DFT results

Compound, Symmetry, Method, Result
MnFe2(PO4)3, Pm, r2SCAN+U, "electron DOS effective mass 3.7 mₑ; 300 K effective density of conduction-band states N_C 1.8e+20 cm⁻³; gap to the next-higher conduction band in the same spin channel 0.02 eV; effective mass (holes) 1.7 mₑ; m*_DOS,h 2.5 mₑ; valence-band effective DOS at 300 K 9.9e+19 cm⁻³"
NiTiTeO6, P-31c, r2SCAN+U, "electron DOS effective mass 1.4 mₑ; 300 K effective density of conduction-band states N_C 4.3e+19 cm⁻³; gap to the next-higher conduction band in the same spin channel 0.03 eV; effective mass (holes) 3.6 mₑ; m*_DOS,h 12 mₑ; valence-band effective DOS at 300 K 9.8e+20 cm⁻³"
Fr2Tl3Cl5, C2/m, r2SCAN+rVV10, "electron DOS effective mass 1.6 mₑ; 300 K effective density of conduction-band states N_C 5.2e+19 cm⁻³; energy separation to the next conduction band 0.31 eV; effective mass (holes) 2.8 mₑ; m*_DOS,h 4.8 mₑ; valence-band effective DOS at 300 K 2.7e+20 cm⁻³"
rhombohedral K₃PdIn₃O₈, "R-3m, No. 166", r²SCAN, "electron DOS effective mass 2.5 mₑ; 300 K effective density of conduction-band states N_C 9.9e+19 cm⁻³; energy separation to the next conduction band 0.55 eV; effective mass (holes) 1.9 mₑ; m*_DOS,h 3.3 mₑ; valence-band effective DOS at 300 K 1.5e+20 cm⁻³"
monoclinic C₆H₆Br₃N, "P2₁/m, No. 11", r2SCAN+rVV10, "electron DOS effective mass 3.7 mₑ; 300 K effective density of conduction-band states N_C 1.8e+20 cm⁻³; energy separation to the next conduction band 0.28 eV; effective mass (holes) 2.5 mₑ; m*_DOS,h 2.8 mₑ; valence-band effective DOS at 300 K 1.2e+20 cm⁻³"
rhombohedral CsBS₂, "R-3c, No. 167", r2SCAN+rVV10, "electron DOS effective mass 4.5 mₑ; 300 K effective density of conduction-band states N_C 2.4e+20 cm⁻³; energy separation to the next conduction band 0.00 eV; effective mass (holes) 4.1 mₑ; m*_DOS,h 3.8 mₑ; valence-band effective DOS at 300 K 1.9e+20 cm⁻³"
triclinic C₉H₁₀BrIO, "P-1, No. 2", r2SCAN+rVV10, "electron DOS effective mass 9.9 mₑ; 300 K effective density of conduction-band states N_C 7.8e+20 cm⁻³; energy separation to the next conduction band 0.24 eV; effective mass (holes) 5.3 mₑ; m*_DOS,h 6.0 mₑ; valence-band effective DOS at 300 K 3.7e+20 cm⁻³"
triclinic BC₉N₂Br₂Cl₅F₂, "P-1, No. 2", r2SCAN+rVV10, "electron DOS effective mass 6.5 mₑ; 300 K effective density of conduction-band states N_C 4.2e+20 cm⁻³; energy separation to the next conduction band 0.02 eV; effective mass (holes) 9.0 mₑ; m*_DOS,h 7.8 mₑ; valence-band effective DOS at 300 K 5.5e+20 cm⁻³"
hexagonal RbOsO₃, "P6₃/mmc, No. 194", r²SCAN, "electron DOS effective mass 4.3 mₑ; 300 K effective density of conduction-band states N_C 2.2e+20 cm⁻³; gap to the next-higher conduction band in the same spin channel 0.00 eV; effective mass (holes) 1.5 mₑ; m*_DOS,h 6.0 mₑ; valence-band effective DOS at 300 K 3.6e+20 cm⁻³"
K4Ce3ScS8, R-3m, r2SCAN+rVV10, "electron DOS effective mass 0.59 mₑ; 300 K effective density of conduction-band states N_C 1.1e+19 cm⁻³; gap to the next-higher conduction band in the same spin channel 0.11 eV; energy of the opposite-spin conduction band minimum above the CBM 0.04 eV; m*_DOS,h 17 mₑ; valence-band effective DOS at 300 K 1.8e+21 cm⁻³"
rhombohedral K₃NaTl₄Br₈, "R-3m, No. 166", r2SCAN+rVV10, "electron DOS effective mass 0.46 mₑ; 300 K effective density of conduction-band states N_C 7.7e+18 cm⁻³; energy separation to the next conduction band 0.35 eV; effective mass (holes) 1.2 mₑ; m*_DOS,h 1.3 mₑ; valence-band effective DOS at 300 K 3.6e+19 cm⁻³"
Ca2AlSbO6, P21/c, r²SCAN, "electron DOS effective mass 0.53 mₑ; 300 K effective density of conduction-band states N_C 9.6e+18 cm⁻³; energy separation to the next conduction band 1.60 eV; effective mass (holes) 2.4 mₑ; m*_DOS,h 4.4 mₑ; valence-band effective DOS at 300 K 2.3e+20 cm⁻³"
C21H30AuF6Sb, R3, r2SCAN+rVV10, "electron DOS effective mass 2.4 mₑ; 300 K effective density of conduction-band states N_C 9.2e+19 cm⁻³; energy separation to the next conduction band 0.96 eV; effective mass (holes) 7.5 mₑ; m*_DOS,h 8.9 mₑ; valence-band effective DOS at 300 K 6.6e+20 cm⁻³"
tetragonal KGa₃, "I-4m2, No. 119", r²SCAN, "electron DOS effective mass 3.0 mₑ; 300 K effective density of conduction-band states N_C 1.3e+20 cm⁻³; energy separation to the next conduction band 0.36 eV; effective mass (holes) 0.24 mₑ; m*_DOS,h 2.1 mₑ; valence-band effective DOS at 300 K 7.9e+19 cm⁻³"
triclinic NpMoO₄(OH)₂, "P-1, No. 2", r²SCAN, "electron DOS effective mass 3.1 mₑ; 300 K effective density of conduction-band states N_C 1.4e+20 cm⁻³; gap to the next-higher conduction band in the same spin channel 0.42 eV; energy of the opposite-spin conduction band minimum above the CBM 0.27 eV; effective mass (holes) 3.0 mₑ; m*_DOS,h 4.7 mₑ"
Li2Ba3V2O7Cl4, C2/m, r²SCAN, "electron DOS effective mass 5.9 mₑ; 300 K effective density of conduction-band states N_C 3.6e+20 cm⁻³; energy separation to the next conduction band 0.02 eV; effective mass (holes) 37 mₑ; m*_DOS,h 14 mₑ; valence-band effective DOS at 300 K 1.4e+21 cm⁻³"
triclinic AgCoPO₄, "P-1, No. 2", r2SCAN+U, "electron DOS effective mass 0.56 mₑ; 300 K effective density of conduction-band states N_C 1e+19 cm⁻³; gap to the next-higher conduction band in the same spin channel 0.70 eV; effective mass (holes) 4.1 mₑ; m*_DOS,h 4.3 mₑ; valence-band effective DOS at 300 K 2.2e+20 cm⁻³"
triclinic Cs₄ZnGe₂O₇, "P-1, No. 2", r²SCAN, "electron DOS effective mass 0.44 mₑ; 300 K effective density of conduction-band states N_C 7.4e+18 cm⁻³; energy separation to the next conduction band 1.72 eV; effective mass (holes) 9.8 mₑ; m*_DOS,h 13 mₑ; valence-band effective DOS at 300 K 1.2e+21 cm⁻³"
monoclinic InTi₂Br₈, "C2/m, No. 12", r2SCAN+U+rVV10, "electron DOS effective mass 3.5 mₑ; 300 K effective density of conduction-band states N_C 1.6e+20 cm⁻³; gap to the next-higher conduction band in the same spin channel 0.50 eV; effective mass (holes) 2.5 mₑ; m*_DOS,h 6.6 mₑ; valence-band effective DOS at 300 K 4.2e+20 cm⁻³"
monoclinic Zn₂Ge₂AsP₃, "C2, No. 5", r²SCAN, "electron DOS effective mass 0.94 mₑ; 300 K effective density of conduction-band states N_C 2.3e+19 cm⁻³; energy separation to the next conduction band 0.02 eV; effective mass (holes) 0.37 mₑ; m*_DOS,h 0.50 mₑ; valence-band effective DOS at 300 K 9e+18 cm⁻³"
β-LiGaO₂, -, r²SCAN, "electron DOS effective mass 0.42 mₑ; 300 K effective density of conduction-band states N_C 6.8e+18 cm⁻³; energy separation to the next conduction band 3.13 eV; effective mass (holes) 1.9 mₑ; m*_DOS,h 2.4 mₑ; valence-band effective DOS at 300 K 9.6e+19 cm⁻³"
monoclinic LaAgSe₂, "Cc, No. 9", r2SCAN+rVV10, "electron DOS effective mass 0.43 mₑ; 300 K effective density of conduction-band states N_C 7e+18 cm⁻³; energy separation to the next conduction band 0.05 eV; effective mass (holes) 0.69 mₑ; m*_DOS,h 0.77 mₑ; valence-band effective DOS at 300 K 1.7e+19 cm⁻³"
K3ErSi2O7, P63/mcm, r²SCAN, "electron DOS effective mass 0.57 mₑ; 300 K effective density of conduction-band states N_C 1.1e+19 cm⁻³; energy separation to the next conduction band 0.55 eV; effective mass (holes) 2.1 mₑ; m*_DOS,h 2.5 mₑ; valence-band effective DOS at 300 K 9.7e+19 cm⁻³"
NaTi2O2(AsO4), C2/c, r²SCAN, "electron DOS effective mass 9.8 mₑ; 300 K effective density of conduction-band states N_C 7.7e+20 cm⁻³; energy separation to the next conduction band 0.08 eV; effective mass (holes) 2.6 mₑ; m*_DOS,h 2.7 mₑ; valence-band effective DOS at 300 K 1.1e+20 cm⁻³"